Simulation summary

[PBEsol] Ba3ZrCr2O9 (P-3m1, No. 164), neutral interstitial Li atom, supercell of 30 atoms: density of states within about 0.4 eV of the Fermi energy = 0.322 states/eV per atom, spin polarisation of the electronic states near the Fermi level = 98.91 %, M_tot per cell = 9 μB, largest single-site spin moment (m_max) = 1.916 μB
[HSE06] TaW3Se5Te3 (P3m1, No. 156), Cl substituting for Se (site 1 of 5), sublattice concentration 1/15 (remark: doubtful: it includes the strain energy of another functional's geometry): substitutional energy = 1.23 eV
[PET-OMat-S (machine-learned potential)] Hf2VPd9 (P4/mmm, No. 123), neutral antisite vanadium on the Pd sublattice (site 1 of 4), 24-atom supercell, referenced to the pure elements: energy of formation = 0.75 eV
[PBEsol] Mn6Ga5 (P6_3/mmc, No. 194): cell length a = 8.067 Å, c-axis length = 4.982 Å
[HSE06] TiVO4 (I4_1md, No. 109), (110) face, 11.4 Å slab: largest single-site spin moment (m_max) = 1.478 μB
[mBEEF] Sr2CuZn2Sb3 (P6_3/mmc, No. 194), neutral Zn interstitial, 48-atom supercell, referenced to the pure elements (remark: doubtful: it includes the strain energy of another functional's geometry): energy of formation = 1.28 eV
[SevenNet-l3i5 (machine-learned potential)] Ru5Ni3 (P3m1, No. 156), (11-20) face, 5.3 Å slab: surface energy γ = 2.80 J/m^2
[r2SCAN] La4Au2Ag3 (P-3m1): formation energy = -0.49 eV per atom
[PBEsol] Mg3RhZn8 (Cm, No. 8), neutral Zn vacancy (site 2 of 4), 36-atom supercell, referenced to the pure elements: energy of formation = 0.73 eV
[HSE06] Mg2AgGaSe4 (I-42m), (100) surface, 8.9 Å film: surface energy γ = 0.69 J/m^2
[PBEsol] GaAl4AsSb4 (R3m, No. 160): atomic volume = 27.9 Å3/atom
[PBEsol] MgRhSb (F-43m, No. 216), (110) face, 6.6 Å slab: density of states within about 0.2 eV of the Fermi energy = 0.560 states/eV per atom
[MS0] Bi3InTe6 (Cm, No. 8), Sb substituting for Bi (site 3 of 3), sublattice concentration 1/9: calculated energy gap between occupied and unoccupied states = 0.168 eV
[HSE12s] LaNiCu11 (P-1, No. 2), neutral Cu vacancy (next to 12 Cu, 1 La and 1 Ni), supercell of 26 atoms: density of states within about 0.4 eV of the Fermi energy = 0.271 states/eV per atom
[PET-OMat-S (machine-learned potential)] ScPt2Si2 (P4/nmm, No. 129): formation energy = -0.96 eV per atom
[EAM (force field)] TiMo2 (P-3m1, No. 164), (0001) face, 8.3 Å slab: surface energy γ = 2.40 J/m^2
[HSE12+SOC] ScZr2In3 (Cmmm), (100) surface, 6.6 Å film: work function φ = 3.87 eV
[r2SCAN+D3(BJ)] La3Ir3Ga2 (Cmcm): density of states within about 0.4 eV of the Fermi energy = 0.621 states/eV per atom
[r2SCAN] KAg2VO4 (I-42m, No. 121), (100) face, 5.8 Å slab: ionization energy = 5.43 eV
[HSE06] distrontium cerate (Pbam, No. 55), (100) face, 12.1 Å slab: calculated VBM–CBM gap = 3.32 eV
[BEEF-vdW] ZrTaO4 (P-1, No. 2): density of states within about 0.4 eV of the Fermi energy = 0.487 states/eV per atom
[sX-LDA] IrAl3 (Pnma), (110) surface, 7.8 Å film: work function φ = 4.41 eV
[LDA] InAl3As3Sb (P3m1, No. 156): calculated VBM–CBM gap = 0.32 eV
[HSE06] Ca3Ag2F8 (P2/m, No. 10): minimum interatomic distance = 2.232 Å